- Sc2In2AlGaN6 (Cm), 1 + 1 superlattice: GGA-PBE CBM effective mass 0.24 mₑ
- orthorhombic LiAgPdO2 (Imm2): GGA-PBE CBM effective mass 0.78 mₑ
- tetragonal KCuCdS2 (I-4m2): GGA-PBEsol CBM effective mass 0.20 mₑ
- rhombohedral ordered Mo0.5W0.5O3 (R-3m), periodic 2/2 multilayer: LAK (remark: doubtful) CBM effective mass 0.27 mₑ
- orthorhombic ordered Cd0.5Mg0.25Zn0.25Se0.25Te0.75 (Pmm2), periodic 2/2 multilayer: GGA-PBE CBM effective mass 0.09 mₑ
- NaLiTaNbO6 (R3), 1 + 1 superlattice: GGA-PBEsol CBM effective mass 1.15 mₑ
- ScNbO4 (Cmmm): r²SCAN CBM effective mass 0.89 mₑ
- MgSiS3 (Cc): GGA-PBEsol (remark: doubtful) CBM effective mass 0.55 mₑ
- NaLiBi2Te4 (I-4m2), 1 + 1 superlattice: r²SCAN+rVV10 CBM effective mass 0.07 mₑ
- tetragonal ordered AlP0.5As0.5 (P-4m2): LDA CBM effective mass 0.29 mₑ
- trigonal Cs2PdC2 (P-3m1): GGA-PBE (remark: doubtful) CBM effective mass 0.55 mₑ
- tetragonal Ti2PdPtGeSi (P-4m2), periodic 2/2 multilayer: WC (remark: doubtful) CBM effective mass 0.56 mₑ
- monoclinic ordered In0.25Ga0.5Al0.25As0.5P0.5 (Pm), periodic 2/2 multilayer: GGA-PBE CBM effective mass 0.08 mₑ
- CsRbSe (P4/nmm), 1 + 1 superlattice: GGA-PBEsol CBM effective mass 0.32 mₑ
- tetragonal ordered ZnS0.5Se0.5 (P-4m2): LAK CBM effective mass 0.20 mₑ
- monoclinic ordered Mg0.5Zn0.5S0.75Se0.25 (Cm), periodic 4/4 multilayer: GGA-PBE CBM effective mass 0.20 mₑ
- orthorhombic ordered CsI0.5Br0.5 (Pmma), periodic 2/2 multilayer: PBE+D3(BJ) CBM effective mass 0.30 mₑ
- monoclinic ordered Cs0.5Rb0.5CuS2 (C2/m), periodic 2/2 multilayer: GGA-PBEsol CBM effective mass 0.85 mₑ
- cubic BaTiO3 (Pm-3m): GGA-PBEsol CBM effective mass 0.57 mₑ; vs experimental value: BaTiO3 (P4mm): electron mass = 6.5 m_e (n-type)
- tetragonal ordered AlSb0.5As0.5 (P-4m2), periodic 1/1 multilayer: GGA-PBEsol CBM effective mass 0.13 mₑ
- rhombohedral ordered MoSTe0.5Se0.5 (R3m), periodic 2/2 multilayer: PBE+D3(BJ) (remark: doubtful: the gap is so narrow that the bands may be inverted) CBM effective mass 0.66 mₑ
- CsRbSn2Br6 (P4/mmm), 1 + 1 superlattice: r²SCAN CBM effective mass 0.14 mₑ
- orthorhombic Sc2AlN3 (Immm): GGA-PBE (remark: doubtful) CBM effective mass 0.32 mₑ
- orthorhombic ordered Hf0.5Ti0.5SiO4 (Cmmm), periodic 2/2 multilayer: GGA-PBEsol CBM effective mass 0.79 mₑ